DFT results

OH-terminated α-cristobalite SiO2(101) with 4.9 single Si-OH groups per nm², band of the O-H stretch of weakly hydrogen-bonded OH bonded to Si (4 modes per cell) at the reacting site before the step O-MoOCl3* + H → O-MoOCl2* + HCl (earlier: MoOCl4 binds at O-H and loses Cl as HCl), 1.6 nm² surface cell
functional: rev-vdW-DF2
remark: not checked against measurements
out-of-plane IR intensity per cell: 100 km/mol

β-Si3N4(0001) with 6.0 NH2 and 6.0 NH per nm², band of the rock of NH2 bonded to two Si (one mode per cell) at the reacting site before the step N-MoCl4* + NH3 → N-MoCl3(NH2)* + HCl (earlier: MoCl5 binds at N-H and loses Cl as HCl; one surface proton had also moved), 1.5 nm² cell
functional: r²SCAN+rVV10
remark: not checked against measurements; less sure, as it couples to atoms that were held
out-of-plane IR intensity per cell: 6.5 km/mol

otherwise hydrogen-terminated Si(110) surface, band of the Si-H stretch of SiH bonded to three Si (4 modes per cell) at the reacting site after the step GeCl4(g) → GeCl3* + Cl* (at two bonded surface atoms (bare Si and bare Si)), 1.3 nm² surface cell
functional: r²SCAN+rVV10
remark: not checked against measurements; the product may have lower forms
out-of-plane IR intensity per cell: 13 km/mol